Computed values

r2SCAN+rVV10 predicts that Ru (0001) grown on BP (110) has a shortest interfacial contact distance of 2.12 Å and an interfacial dipole of -0.129 eV. r2SCAN+rVV10 predicts that Au (100) grown on rhombohedral Al$_2$O$_3$ (0001), lattice match 4 has a shortest interfacial contact distance of 2.59 Å and an interfacial dipole of -0.184 eV. r2SCAN+rVV10 gives bcc W (110) grown on Sc$_2$C (0001), lattice match 3 a shortest interfacial contact distance of 2.83 Å and an interfacial contact potential of 0.832 eV. r2SCAN+rVV10 predicts that P-3m1 ZrTe2(0001) on R-3c Al2O3(01-12), fit 2 has a shortest interfacial contact distance of 3.04 Å and an interfacial dipole of -0.232 eV. r2SCAN+rVV10 gives Fm-3m Pt(100) on P4/nmm LaOBr(001) a shortest interfacial contact distance of 2.60 Å and an interfacial dipole of 1.20 eV. r2SCAN+rVV10 predicts that Fe (100) grown on Co$_2$FeAl (100), lattice match 3 has a shortest interfacial contact distance of 2.49 Å. r2SCAN+rVV10 predicts that TiRe (110) grown on MgO (100) has a shortest interfacial contact distance of 1.99 Å and an interfacial dipole of 2.23 eV. r2SCAN+rVV10 predicts that Al (110) grown on BeS (110) has a shortest interfacial contact distance of 2.46 Å and an interfacial dipole of 0.0591 eV. r2SCAN+rVV10 gives tetragonal MoO$_2$ (101) grown on MgI$_2$ (0001) a shortest interfacial contact distance of 3.03 Å and an interfacial dipole of 0.571 eV. r2SCAN+rVV10 gives C2/m CuAl(10-1) on Pmc21 AlGaN2(010) [wurtzite (10-10)] a shortest interfacial contact distance of 1.81 Å and an interfacial dipole of 0.0835 eV. r2SCAN+rVV10 gives Ag$_3$Sn (001) grown on MgSb$_2$O$_6$ (001), lattice match 2 a shortest interfacial contact distance of 2.01 Å and an interfacial dipole of -1.33 eV. r2SCAN+rVV10 predicts that Ir (100) grown on BaZrO$_3$ (100) has a shortest interfacial contact distance of 2.20 Å and an interfacial dipole of 2.71 eV. r2SCAN+rVV10 gives Sb (0001) grown on NaCl (100) a shortest interfacial contact distance of 3.36 Å and an interfacial dipole of 0.122 eV. r2SCAN+rVV10 predicts that P4/mmm Ba2Nb5O9(001) on Pm-3m BaZrO3(100) has a shortest interfacial contact distance of 2.08 Å and an interfacial dipole of 1.66 eV. r2SCAN+rVV10 gives CaAg (010) grown on AlN (10$\bar{1}$0) a shortest interfacial contact distance of 2.34 Å and an interfacial dipole of -1.04 eV. r2SCAN+rVV10 predicts that Os (10$\bar{1}$0) grown on Ge (100) has a shortest interfacial contact distance of 2.43 Å and an interfacial dipole of 0.889 eV.